Calculated properties

Be6NiZn(11-20) surface in No. 166, 3.7-Å-thick slab by DFT (r2SCAN) → surface energy γ 1.74 J/m^2
RbK2BiI6 in No. 146, K-site Cs (CsK) (site 1 of 2), 1 out of 8 by DFT (r2SCAN) → energy of substitution -0.15 eV